First-principles data

r²SCAN gives the (20-1) surface of Zn$_{19}$Hf$_{20}$N$_{40}$ (Cm, monoclinic) an E$_{surf}$ of 1.61 J/m^2.

r²SCAN predicts that LiMoPd$_3$ (I4mm, tetragonal) has a cell volume per atom of 14.3 A^3/atom.

HSE06 predicts that MnAl$_{30}$SiO$_{48}$ (P1, triclinic) has a calculated VBM–CBM gap of 4.95 eV.

r²SCAN predicts that Ni$_9$CdInSnN$_3$ (Amm2, orthorhombic) has a heat of formation of -0.10 eV atom⁻¹.